* cubic CsInF₃ (Fm3̄m): AM05 mean atomic volume 21.0 Å3/atom
* Sn2GeSi5 (P3m1): GGA-PBEsol mean atomic volume 23.6 Å3/atom